First-principles data

Y3CuAl3Ge2 (P31m, trigonal), neutral yttrium monovacancy, 27-atom supercell, elemental reference states / HSE06 (remark: doubtful: it includes the strain energy of another functional's geometry) / energy of formation 3.29 eV
La2RuPd (Fm-3m, cubic), neutral palladium antisite on the lanthanum site, 32-atom supercell, elemental reference states / r2SCAN / energy of formation 1.91 eV